Relaxed structures from a DFT study of the gas-phase oxidative addition Ir(EtCp)(CO) + H2O → IrH(EtCp)(OH)(CO)

They can include metastable forms and fragments. Learned potentials proposed many of the starting structures.

A free molecule (8 C, 11 H, 1 Ir and 2 O atoms, singlet), relaxed in ωB97X-D3(BJ):
22
pbc="F F F"
Ir 0.915 1.021 -0.323
C -2.251 -0.623 1.264
H -2.774 -0.865 2.201
H -2.117 0.469 1.221
H -2.9 -0.939 0.431
C -0.892 -1.315 1.22
H -0.293 -0.999 2.087
H -1.007 -2.412 1.286
C -0.089 -1.012 -0.013
C 1.34 -1.142 -0.111
H 1.99 -1.558 0.657
C 1.742 -0.69 -1.42
H 2.753 -0.695 -1.823
C 0.568 -0.247 -2.098
H 0.53 0.143 -3.114
C -0.569 -0.469 -1.234
H -1.607 -0.249 -1.474
C 0.586 2.724 -0.988
O 0.392 3.767 -1.418
H 2.324 1.602 0.104
O 0.307 1.557 1.534
H 1.052 1.932 2.012
